Simulation summary

formula	case	method	remark	result
Si(111) with one Cl on each top Si atom	etch step (*Si)3SiCl + HCl(g) → (*Si)2SiCl2 + *SiH (HCl breaking the Si-Si back bond), 1.15 nm² surface cell	transition-state theory on RPBE//r2SCAN+rVV10	r2SCAN+rVV10 missed its lab check on barriers; other bonds change too	log10 of the rate of crossing the barrier in s⁻¹ (from the gas at 1 Torr, per free site, 25 °C) -58.1; log10 of the rate of crossing the barrier in s⁻¹ (from the gas at 1 Torr, per free site, 250 °C) -32.2; log10 of the rate of crossing the barrier in s⁻¹ (from the gas at 1 Torr, per free site, 600 °C) -18.3
amorphous SiO2 with 4.1 OH per nm²	reaction O-H* + SiH4 → O-SiH3* + H2 (first ligand exchange), 1.45 nm² cell	transition-state theory on ωB97M-V//r2SCAN+rVV10	r2SCAN+rVV10 missed its lab check on barriers; one patch of a glass that a learned potential made	log10 of the rate of crossing the barrier in s⁻¹ (from the gas at 1 Torr, per free site, 100 °C) -16.3; log10 of the rate of crossing the barrier in s⁻¹ (from the gas at 1 Torr, per free site, 200 °C) -12.4; log10 of the rate of crossing the barrier in s⁻¹ (from the gas at 1 Torr, per free site, 300 °C) -9.9; log10 of the rate of crossing the barrier in s⁻¹ (from the gas at 1 Torr, per free site, 400 °C) -8.1; log10 of the rate constant of crossing the barrier in s⁻¹ (from the adsorbed state, 100 °C) -11.4; log10 of the rate constant of crossing the barrier in s⁻¹ (from the adsorbed state, 200 °C) -6.7